{"formula": "P at the Σ3 (112)[1-10] symmetric tilt grain boundary in fcc Rh", "case": "one solute atom per 0.71 nm²", "xc": "DFT (r2SCAN)", "remark": "this method missed its lab check", "impurity segregation energy from substitutional solution in bulk rhodium, energetically most favourable site (negative if bound) [eV]": -1.41}